Formula; Symmetry; Theory; Remark; Formation energy from the elements [eV per atom]; experiment
Ca1 Hg2 Sn2 Sr1; P3m1, trigonal; DFT-r2SCAN; -; -0.62; -
Al3 Ta2; C2/m, monoclinic; SevenNet-l3i5 (machine-learned potential); doubtful: it relaxed to a cell whose proportions differ from the given one's by over 8%; -0.33; Al3 Ta2 (phase not stated): formation enthalpy -94.6 kJ/mol (298 K, Knudsen effusion mass spectrometry)
Pb4GeSe3Te2; R3m; PET-OMat-S (machine-learned potential); -; -0.40; -
Ir3 Ru1; Pmmm, orthorhombic; vdW-DF3-opt2; -; -0.02; -
Al1 In6 Zr1; P4/mmm, tetragonal; DFT-PBEsol; -; -0.06; -
Al3 Nb1 Rh2; P4/mmm, tetragonal; DFT-HSE06; -; -1.03; -
Cd5 S4 Se2 Sn1; P-3m1, trigonal; optB88-vdW; doubtful: it includes the strain energy of another functional's geometry; -0.67; -
Sb4Te4SeS3; P1; DFT-PBEsol; -; -0.13; -
Al1 Hf1 Pd2; P4/mmm, tetragonal; MACE-MPA-0 (machine-learned potential); -; -0.76; -
S3 Se1 Si2; P21, monoclinic; r²SCAN+D4; -; -0.74; -
LiIrTe2; P63/mmc; DFT-HSE06; doubtful: it includes the strain energy of another functional's geometry; -0.56; -
CdRu2Al3; P4/mmm; DFT-PBEsol; -; -0.45; -
Al6 As1 N1 P4; P3m1, trigonal; PET-OMAD-S (machine-learned potential); -; -0.51; -
Be1 Cd2 Hg3 Te6; P3m1, trigonal; PET-MAD-S 1.6+D3(BJ) (machine-learned potential); -; -0.31; -
Cd4 Hg1 S4 Te1; Imm2, orthorhombic; DFT (LDA); doubtful: it includes the strain energy of another functional's geometry; -0.49; -
Tl4O4Cl2IBr; Fmm2; r²SCAN+D3(BJ); -; -0.81; -